Computed values

Within mBEEF, Y4IrNi3 in I4/mmm (remark: doubtful: it includes the strain energy of another functional's geometry) is found to have an E_f of -0.50 eV atom⁻¹.

In experiments on Pb0.5Sr0.5TiO3 (alloy), the optical gap is 3.55 eV (film). PbSrTi2O6 in I-42m (at 4 GPa) was studied in HSE06, where its calculated Eg equals 3.03 eV.